Simulation summary

[HSE06] Ba2Pt3AuGa4 [#115], Al substituting for Pt (4-fold site), on 1 of 12 sublattice sites: density of states within about 0.4 eV of the Fermi level = 0.470 states/eV per atom
[BEEF-vdW] Sr2Cu3Ga4Ge [P-4m2], In substituting for Ge, 1 in 4: density of states within about 0.4 eV of the Fermi level = 0.402 states/eV per atom
[r²SCAN] V3Ru2Fe2 [R-3m] (remark: doubtful): formation energy = -0.18 eV/atom
[r²SCAN] Y8GeAs3Te4 [R-3m], S substituting for Te (site 1 of 2), 1 in 8: density of states within about 0.4 eV of the Fermi level = 0.317 states/eV per atom
[r²SCAN] TiCuNiAl [#216]: density of states within about 0.4 eV of the Fermi level = 0.489 states/eV per atom
[r2SCAN+rVV10] Sc3CoAl3Sn2 [#157], neutral antisite Sn on the Sc sublattice, 27-atom simulation cell: density of states within about 0.4 eV of the Fermi level = 0.405 states/eV per atom
[PBEsol] Al3Ga5C6 [#6] (remark: doubtful: two programs disagree under PBEsol): volume = 11.9 Å³/atom
[SevenNet-0+D3(BJ) (machine-learned potential)] K3NaO2 [#164] (remark: doubtful: it relaxed to a cell whose proportions differ from the given one's by over 8%): bulk modulus = 15 GPa
[r²SCAN] MgPb4S2Se3(11-20) surface [#160], slab thickness = 6.2 Å (remark: doubtful: the cells may differ in a second way, such as a distortion that only some of them made, so their differences needn't come from the stated change): electron affinity = 3.96 eV
[HSE03] Mn2FeInN [P4/mmm], neutral Mn vacancy, 30-atom cell: net spin moment of the cell = 56.77 μB, largest spin moment on one atom = 3.659 μB
[HSE06] MgMoSe4 [#13] (remark: doubtful: it includes the strain energy of another functional's geometry): formation energy = -0.46 eV/atom
[PBEsol] TiBi2(101) surface [#140], slab thickness = 8.9 Å: surface energy = 0.83 J/m2
[r²SCAN] NiO2F [#20]: volume = 9.3 Å³/atom
[r²SCAN] Pd5Zn6 [C2/m]: density of states within about 0.4 eV of the Fermi level = 0.294 states/eV per atom
[HSE06] MnFe5Co2(010) surface [#35], slab thickness = 3.9 Å: calculated band gap = 0.00 eV
[r2SCAN+SOC] Mg2Zn3SSe4 [#160] (remark: doubtful: it includes the strain energy of another functional's geometry): formation energy = -1.10 eV/atom
[HSE06] LaCuZnGa2 [I-4m2], (100) surface, 6.4 Å film: calculated band gap = 0.00 eV
[PBEsol] AlB2-type manganese diboride [#191], Sn substituting for Mn, on 1 of 8 sublattice sites: density of states within about 0.4 eV of the Fermi level = 0.398 states/eV per atom, spin polarisation near the Fermi level = -1.35 %, net spin moment of the cell = 3.751 μB, largest spin moment on one atom = 2.384 μB
[PBEsol] Ga4PAs3 [#8], C substituting for As (site 6 of 6), on 1 of 12 sublattice sites: substitution energy = 2.47 eV
[PBEsol] InSbGeTe4, ultrathin sheet: calculated widest gap near the Fermi level = 0.342 eV, calculated gap between filled and empty levels = 0.342 eV
[r2SCAN+rVV10] Hf3SSeTe4 [#156], neutral Hf vacancy defect (next to 3 S), 36-atom simulation cell (remark: doubtful: the cell, or its vacuum, may be too small for this result): density of states within about 0.4 eV of the Fermi level = 0.181 states/eV per atom
[HSE06] MgPb2S2Se [#156], neutral Pb vacancy defect (next to 3 S and 3 Se), 24-atom simulation cell: mean outward shift of the defect site's first shell of neighbours = 0.177 Å, largest shift of a host atom = 0.274 Å
[PBEsol] LaAgSeTe(11-20) surface [#166], slab thickness = 11.8 Å: electron affinity = 2.98 eV
[SevenNet-0 (machine-learned potential)] TiVFeCo [#216]: shear modulus (Hill average) = 29.45 GPa, Young's modulus (Hill average) = 83.60 GPa, elastic constant C11 = 203.8 GPa, elastic constant C12 = 156.7 GPa, elastic constant C44 = 34.20 GPa, Poisson's ratio (Hill average) = 0.419